C12H10Cl2CdN2O4 (P-1) was studied in rVV10, where its calculated energy gap equals 2.34 eV.
Within HSE, Hg3Zn5S6Se2 (P3m1) is found to have a calculated energy gap of 0.76 eV.
Within HSE, Sr2TeSeV4O16 (C2/m) (at 1.5 GPa) is found to have a calculated energy gap of 2.34 eV.
Within HSE, YNiLi (Pmma) (in the unit cell of YNiCu) is found to have a calculated energy gap of 0.00 eV.